Computed values

r²SCAN+rVV10 + harmonic transition-state theory on rescaled r²SCAN geometries and vibrations predicts that Cl migration by the interstitial mechanism in WN (Pm-3m) (at rest Cl takes a site of N and pushes that atom out, under 1 bar of Cl2, as if the solution stayed dilute and no compound formed) (remark: not checked against measurements; the lowest interstitial has a host atom off its site, which may take a high barrier to reach; in the undisturbed crystal it would dissolve less, bind to vacancies much more strongly and perhaps move faster; one saddle of the network is mostly a move of host atoms, with an assumed prefactor; a lower path may have been missed) has a log₁₀ of the permeability Φ (atoms m⁻¹ s⁻¹) at 100 °C of -97.4, a log₁₀ of the permeability Φ (atoms m⁻¹ s⁻¹) at 400 °C of -46.5 and a log₁₀ of the permeability Φ (atoms m⁻¹ s⁻¹) at 800 °C of -22.8.

RPBE on r²SCAN geometries gives a Sn atom occupying a Ta lattice site in Ta2AlC (P63/mmc) (remark: not checked against measurements) a heat of solution of tin (references: bulk Sn and bulk Ta) of 3.95 eV.

RPBE//rev-vdW-DF2 gives the Al(CH3)2Cl/RhAl(110) adsorption system (Al/Rh-terminated, 3.0 CH2CHCH2/nm² preadsorbed) (lateral cell area: 1.01 nm²) (remark: the same calculation in rev-vdW-DF2 missed its lab check on clean surfaces) a binding energy to the surface (negative if bound) of 0.05 eV and an adsorption energy difference from the bare surface (positive if weaker) of 0.61 eV.

rev-vdW-DF2 on r²SCAN+rVV10 geometries gives the reaction Si-Si + H2 → Si-H + H-Si of one molecule with one Si-Si bond in amorphous SiOₓ with x = 1.5 (modelled as Si44O66) (at one 2.41 Å bond picked as typical, with the attacked Si bonded to 4 Si, and the leaving Si to 2 O and 2 Si at angles of 102°, 110° and 118° to the bond) (remark: barely checked against measurements; the glass is a bond-switching model; other bonds change too; probably about 0.2 eV too low, to judge by coupled cluster on molecules) a barrier height ΔE‡ relative to the infinitely separated molecule and glass of 2.25 eV and an activation barrier ΔE‡ referenced to the molecule's most stable precursor state at the bond of 2.41 eV.

PBEsol (partly with r²SCAN force constants) + T-matrix and Boltzmann transport gives a Hf atom occupying a Mg lattice site in periclase (magnesium oxide) (q = +1, 1 unpaired spin, defect density 1e20 cm⁻³, without phonon-carrier scattering) (remark: the same calculation in r2SCAN missed its lab check on dopants that give free carriers; the defect's scattering is probably a little low; leaves out scattering by the defect's spin or reorientation; the force constants are rough; sensitive to a small gap between the defect's levels) an average phonon-defect scattering rate at 2 THz of 16 ns⁻¹, an average phonon-defect scattering rate at 3 THz of 220 ns⁻¹, an average phonon-defect scattering rate at 4 THz of 570 ns⁻¹, an average phonon-defect scattering rate at 6 THz of 140 ns⁻¹, an average phonon-defect scattering rate at 8 THz of 90 ns⁻¹ and an average phonon-defect scattering rate at 12 THz of 170 ns⁻¹.

optB88-vdW//rev-vdW-DF2 predicts that the reaction AlBr* → Al* + Br* on Al-terminated D023-ZrAl3(110) (remark: this method puts whole depositions too far uphill) has a surface reaction energy ΔE, each adsorbate in its own cell of -0.37 eV.

r²SCAN predicts that Si on Zn's site in zinc-blende ZnSe (F-43m) (charge +2) has a diagonal element of the isotropic on-site force-constant matrix of Si of 13.3 eV/Å².

PBEsol gives the band of the O-H stretch of hydrogen-bonded OH bonded to Ge (the higher in wavenumber of 2 such; one mode per cell) at the reacting site before the step Ge-O-H* + HfCl4 → Ge-O-HfCl3* + HCl (earlier: GeCl4 binds at O-H and loses Cl as HCl, then H2O replaces the grafted group's Cl with OH, releasing HCl (three times)) on hydroxylated α-cristobalite SiO2(101) (single silanols, 4.9 OH/nm²) (A_cell = 1.6 nm²) (remark: not checked against measurements; rough, from few k-points) an integrated IR absorption intensity per cell, summed over both in-plane polarisations of 1600 km/mol.